## Au₄Sc₂Mg₂B in I4/mmm, in the unit cell of Mg₂Sc₂Ir₄B
LDA results
DOS near EF (about ±0.2 eV): 0.542 states/eV per atom

## In3NAs2 in Imm2
rev-vdW-DF2 results
calculated VBM–CBM gap: 0.00 eV